Computed values

Formula; System; Theory; Remark; Result
a free-standing (101) film of 5 cation layers cut from tetragonal (P42/nmc) HfO2; indexed on a 3.6 × 3.6 × 5.2 Å cell, with 1 HCl taken up on each face per 45 Å² cell; one-shot HSE06 on r2SCAN+rVV10 orbitals and geometries; not checked against measurements; "surface energy (mean of both faces, relative to the crystal and free HCl at 0 K) 0.5 J/m²; energy relative to the bulk monoclinic (P21/c) phase and free HCl at 0 K 293.5 meV per cation; energy of the crystal that it was cut from relative to the bulk monoclinic (P21/c) phase 155.5 meV per cation; energy change from the bare film (per HCl taken up, negative if favorable) -1.976 eV"
WSi2; (1 1 -1) facet, C11b structure, unreconstructed, vicinal to (110), lowest-energy edge termination in PBEsol at midway chemical potentials, whose least coordinated atom is Si with 5 neighbours, with 1 more Si atom per period than the crystal and its terraces would have; RPBE on rescaled PBEsol geometries; not checked against measurements; surface energy (chemical potentials midway between the pure elements' limits) 2.0 J/m²